Simulation summary

Task: estimate the r²SCAN+rVV10 result for BCl3 adsorbed on bare monoclinic ZrO2(-111) (coverage 0.75 per nm², intact).
Answer: shortest bond from adsorbate Cl to surface Zr 2.70 Å, shortest bond from adsorbate B to surface O 1.37 Å and largest change in B-Cl bond length on adsorption 0.271 Å